Simulation summary

Calculations on ordered BiAl0.5Ga0.5O3 (R3) with MACE-MPA-0 (machine-learned potential) yield an atomic volume of 12.1 Å^3/atom.
With LAK, we obtain for ordered Hf0.5Ti0.5NbO4 (Cmm2) (ε_biax = +4.5% in the (010) plane) an electron spin polarization in an energy window around EF of 85.51 % and a maximum spin magnetic moment on a single atom of 0.814 μB.
With DFT (r2SCAN), we obtain for ordered Sn0.5Si0.5O2 (P-3m1) an atomic volume of 21.7 Å^3/atom.
Calculations on Mn5Pt2Re (P4/mmm) (ε_biax = +3% in the (001) plane) with DFT-PBE yield a total magnetic moment per atom of 0.69 μB/atom.
With DFT (LDA), we obtain for CO2 (P3121) a theoretical min. direct gap of 6.391 eV.
With PET-OMat-S (machine-learned potential), we obtain for Co3Cu3Ni2 (P-6m2) a modulus of rigidity (Hill average) of 43.94 GPa, a modulus of elasticity (Hill average) of 120.1 GPa, a c11 of 234.8 GPa, a c12 of 148.2 GPa, a c13 of 77.50 GPa and a c33 of 279.3 GPa.
Calculations on ordered Si1.5Ge0.5C (I-4m2) with vdW-DF-cx yield an electronic DOS in a window of about ±0.2 eV centered on the Fermi energy of 0.194 states/eV per atom.
With PBE+D3, we obtain for CdIn (Pmmn) (ε_biax = -4.5% in the (001) plane) (remark: doubtful) an avg. Fermi velocity vF of 11.65 10⁵ m/s.
With PET-OMat-S (machine-learned potential), we obtain for BrPPd2Sb2 (P2_1) a formation enthalpy of -0.30 eV/atom.
Calculations on Cs2F6Pd (Fm-3m) (+1% [111] uniaxial strain) with SCAN yield a CBM effective mass of 3.23 m0.
With DFT (LDA), we obtain for Sb4SeTe5 (P1) (+1% biaxial strain in the (010) plane) a total energy per atom referenced to zero strain of 1.175 meV per atom and an average in-plane stress (tensile positive) of 0.610 GPa.
With DFT-PBEsol, we obtain for CaMgAsI (Pmm2) (+1% biaxial strain in the (001) plane) a longest I–X distance (X = first-shell neighbor) of 3.134 Å and a relative change in the (001) interplanar spacing of -1.440 %.
Calculations on GeO6Si2 (C2) (+3% [100] uniaxial strain) with DFT (r2SCAN) yield an atomic volume of 13.1 Å^3/atom.
With AM05, we obtain for AlBN2 (P3m1) (under 16 GPa pressure) a lowest q = 0 optical phonon frequency ν_opt (minus sign if imaginary) of 298.4 cm⁻¹ and a mean clamped-ion dielectric constant of 4.858.
With DFT-PBEsol, we obtain for La4LuO12Sc3 (P-1) (shear strain of +3% between the [010] and [100] directions) a theoretical energy band gap of 3.78 eV.
With rev-vdW-DF2, we obtain for Cl2P2TaY (P-6m2) a formation enthalpy of -0.42 eV/atom.